First-principles data

* ordered W0.6Mo0.4S2, neutral W on the Mo site (WMo) (site 1 of 2) in a sheet, supercell size: 30 atoms: HSE12s ionization potential 6.18 eV
* Ba4CaTe5, (11-20) film, about 10 Å thick ({110} on the underlying cubic axes), with Pb for the outermost Ba: HSE ionization potential 5.42 eV
* NiCs2H4 [I4/mmm, no. 139], (100)-oriented surface, 6.1-Å-thick slab: MS0 ionization potential 2.71 eV
* TlRuTeO6 [P312, no. 149], (11-20)-oriented surface, 7.9-Å-thick slab: HSE ionization potential 6.51 eV
* MnCaCl6, two-dimensional crystal: HISS ionization potential 9.30 eV
* ordered Mg0.5Cd0.5S [Pmc21, no. 26], (010)-oriented surface, 21.1-Å-thick slab: HISS ionization potential 7.38 eV
* ZrSnBr6 [R-3, no. 148], (11-20)-oriented surface, 13.6-Å-thick slab: rMS-RPBEl (remark: doubtful: the cells may differ in a second way, such as a distortion that only some of them made, so their differences needn't come from the stated change) ionization potential 6.79 eV
* LaSrAsS [R3m, no. 160], (11-20)-oriented surface, 4.3-Å-thick slab: r²SCAN ionization potential 3.89 eV